First-principles data

crystal & symmetry & functional & result \\
\hline
MgRh2Ge & I4/mmm & r2SCAN meta-GGA & volume per atom 13.9 Å³/atom \\
Cu$_{5}$InTi$_{2}$ & R$\bar{3}$m & r2SCAN meta-GGA & K$_{0}$ 144 GPa \\